Calculated properties

## zinc-blende GaAs [F-43m], Ga on As's site next to Ga on As's site, charge +1, spin 1/2, about Cs symmetry, nucleus: As with 4 Ga at 2.44 to 2.47 Å, 4.18 Å from the atom with the most spin, mean of 2 alike
DD-PBE0 on HSE06 geometries results
remark: the ground state is unsure
quadrupole coupling constant e²qQ/h of ⁷⁵As: 15.4 MHz
net unpaired spin inside the atomic Voronoi polyhedron: 0.048 electrons